Calculated properties

Task: estimate the hybrid DFT (HSE06) result for an arsenic interstitial in BN (space group F4̄3m) (remark: a lower state may be missing; not converged with the cell's size; the host's gap may be too narrow; the guest may have taken a host atom's site; this method missed its lab check).
Answer: ε(+3/+1) − Ev 1.45 eV, Ec − ε(+3/+1) 4.34 eV, ε(+1/0) − Ev 2.77 eV, donor ionization energy (+1/0) 3.02 eV, acceptor ionization energy (0/−1) 3.10 eV and Ec − ε(0/−1) 2.69 eV

Q: What does DD-PBE0 on r2SCAN geometries give for an extra ruthenium atom in H-free silicon oxycarbide glass containing 9% C (mean over cells' lowest sites) (remark: not checked against measurements; the glass is a bond-switching model)?
A: The acceptor ionization energy (0/−1) is 5.39 eV.

Task: estimate the hybrid DFT (HSE06) result for O2 on Se's site in free-standing monolayer 1T-ZrSe2 (remark: the defect holds the carrier little better than the perfect sheet does; the same atoms are lower as another defect; such values missed their lab check).
Answer: ε(+2/0) − Ev -0.45 eV, Ec − ε(+2/0) 1.66 eV and ε(+2/0) − E_vac -6.63 eV

Q: What does PBEsol on r2SCAN geometries give for interstitial Ru in amorphous GeSe₂ (mean over cells' lowest sites) (remark: not checked against measurements; a learned potential made the glass; the guest binds to a flaw of the glass in some cells; this method may prefer other sites; an electronic state is unsure)?
A: The ε(+1/0) − Ev is 0.10 eV.

Q: What does HISS give for interstitial N in beta-Si3N4 (space group P63/m) (net spin 1 μB at charge 0 and 0 μB at charge -1, in a metastable form at charge -1) (remark: this method missed its lab check)?
A: The acceptor ionization energy (0/−1) is 3.39 eV and the Ec − ε(0/−1) is 3.24 eV.

Q: What does r2SCAN+rVV10+SOC give for interstitial Ni inside the layer in free-standing monolayer 2H-MoS2 (remark: the same atoms are lower as another defect; such values missed their lab check)?
A: The ε(+1/0) − Ev is 0.12 eV, the donor ionization energy (+1/0) is 1.61 eV and the ε(+1/0) − E_vac is -6.00 eV.

Q: What does hybrid DFT (HSE06) give for Ge substituting for Se in free-standing monolayer InSe (remark: such values missed their lab check)?
A: The acceptor ionization energy (0/−1) is 1.75 eV, the Ec − ε(0/−1) is 0.52 eV, the ε(0/-1) − E_vac is -4.69 eV, the ε(−1/−2) − Ev is 2.53 eV, the Ec − ε(−1/−2) is -0.26 eV and the ε(-1/-2) − E_vac is -3.90 eV.

Q: What does G₀W₀@r2SCAN + r2SCAN relaxation energies give for interstitial W in ZrSiO4 (space group I41/amd) (remark: a lower state may be missing; spin-orbit coupling matters here, and is left out; less sure for a partly filled d or f shell; a charge may not be stable; the host's gap may be too narrow; not converged with the cell's size; not checked against measurements)?
A: The acceptor ionization energy (0/−1) is 5.74 eV and the ε(−1/−2) − Ev is 5.66 eV.

Task: estimate the r2SCAN with HSE06 band edges result for Cr on Al's site in alpha-Al2O3 (space group R-3c) (remark: less sure for a partly filled d or f shell; the host's gap may be too narrow; this method missed its lab check).
Answer: ε(+1/0) − Ev 1.97 eV, donor ionization energy (+1/0) 6.14 eV, acceptor ionization energy (0/−1) 6.38 eV and Ec − ε(0/−1) 1.73 eV

Q: What does r2SCAN with HSE06 band edges give for interstitial Au in cubic Y2O3 (space group Ia-3) (remark: a lower state may be missing; spin-orbit coupling matters here, and is left out; less sure for a partly filled d or f shell; the carriers may be the host's own; the host's gap may be too narrow; the guest may have taken a host atom's site)?
A: The ε(+1/−1) − Ev is 3.47 eV and the Ec − ε(+1/−1) is 2.18 eV.

Q: What does rev-vdW-DF2 give for a single Cu atom adsorbed on a suspended 2H-MoTe₂ monolayer (remark: the same atoms are lower as another defect; its spin or shape changed in this method; such values missed their lab check)?
A: The acceptor ionization energy (0/−1) is 1.30 eV, the Ec − ε(0/−1) is -0.19 eV and the ε(0/-1) − E_vac is -3.78 eV.

Q: What does DD-r2SCAN give for a substitutional osmium impurity at the silicon site in low quartz (SiO₂) (net spin 3 μB at charge -1 and 2 μB at charge -2, in a metastable form at charge -2)?
A: The ε(−1/−2) − Ev is 9.27 eV and the Ec − ε(−1/−2) is 1.31 eV.

Q: What does DFT (r2SCAN) give for an interstitial Ni impurity in hydrogenated silicon carbonitride dielectric (amorphous SiCN:H, [H] = 39 at.%) (mean over cells' lowest sites) (remark: not checked against measurements; the glass is a bond-switching model; charge or spin leaves the guest in some cells; inside a band)?
A: The ε(+3/+2) − Ev is -1.10 eV.

Task: estimate the HISS result for a vacancy of Si in diamond cubic Si (space group Fd-3m) (net spin 1 μB at charge -1 and 0 μB at charge -2) (remark: the spin is unsure; this method missed its lab check).
Answer: ε(−1/−2) − Ev 1.27 eV and Ec − ε(−1/−2) 0.15 eV

Q: What does G₀W₀@r2SCAN + r2SCAN relaxation energies give for Bi on Ga's site in CuAu-ordered GaAlAs2 (space group P-4m2) (an ordered alloy) (remark: spin-orbit coupling matters here, and is left out; a charge may not be stable; not converged with the cell's size; not checked against measurements)?
A: The ε(+2/+1) − Ev is 0.40 eV.

Q: What does HISS give for Os on Hf's site in monoclinic HfO2 (space group P21/c) (net spin 2 μB at charge +2 and 3 μB at charge +1) (remark: this method missed its lab check)?
A: The ε(+2/+1) − Ev is 1.56 eV and the Ec − ε(+2/+1) is 5.02 eV.

Task: estimate the hybrid DFT (HSE06) result for a substitutional silver impurity at the gallium site in beta-Ga₂O₃ (space group C2/m) (on the Ga site with 6 O neighbours at a mean 2.00 Å, net spin 0 μB at charge +2 and 1 μB at charge +1).
Answer: ε(+2/+1) − Ev 0.35 eV and Ec − ε(+2/+1) 3.86 eV

Q: What does hybrid DFT (HSE06) give for a substitutional cobalt impurity at the silicon site in zinc blende Si₀.₅Ge₀.₅ (an ordered alloy, net spin 2 μB at charge -1 and 3 μB at charge -2)?
A: The ε(−1/−2) − Ev is 0.59 eV and the Ec − ε(−1/−2) is 0.50 eV.

Task: estimate the DD-RSH-CAM result for a substitutional yttrium impurity at the germanium site in ordered Ge₀.₂₅Si₀.₇₅ (space group P4̄m2) (an ordered alloy) (remark: may be too deep; this method missed its lab check).
Answer: acceptor ionization energy (0/−1) 0.25 eV and Ec − ε(0/−1) 0.64 eV

Q: What does HSE06 on r2SCAN geometries give for an interstitial Mo impurity in hydrogenated silicon carbonitride dielectric (amorphous SiCN:H, [H] = 39 at.%) (mean over cells' lowest sites) (remark: not checked against measurements; the glass is a bond-switching model)?
A: The ε(+3/+2) − Ev is 0.10 eV, the ε(+2/+1) − Ev is 1.03 eV and the ε(+1/0) − Ev is 1.77 eV.

Q: What does DFT (r2SCAN) give for a titanium interstitial in 4H-SiC (space group P6₃mc) (net spin 1 μB at charge +3 and 2 μB at charge +2) (remark: this method missed its lab check)?
A: The ε(+3/+2) − Ev is 0.38 eV and the Ec − ε(+3/+2) is 2.22 eV.

Task: estimate the r2SCAN+rVV10 result for In_Se in free-standing monolayer 2H-WSe₂ (remark: such values missed their lab check).
Answer: ε(+1/0) − Ev 0.44 eV, donor ionization energy (+1/0) 1.26 eV, ε(+1/0) − E_vac -4.90 eV, acceptor ionization energy (0/−1) 1.42 eV, Ec − ε(0/−1) 0.29 eV and ε(0/-1) − E_vac -3.93 eV

Task: estimate the r2SCAN+rVV10+SOC result for Ga_W in free-standing monolayer 2H-WS₂ (remark: such values missed their lab check).
Answer: ε(−1/−2) − Ev 1.88 eV, Ec − ε(−1/−2) -0.17 eV and ε(-1/-2) − E_vac -3.85 eV

Task: estimate the DD-RSH-CAM result for a substitutional yttrium impurity at the zirconium site in ordered Hf₀.₅Zr₀.₅O₂ (space group Cmmm) (remark: a lower state may be missing; the carriers may be the host's own; a charge may not be stable; this method missed its lab check).
Answer: ε(+1/0) − Ev 0.83 eV and donor ionization energy (+1/0) 5.62 eV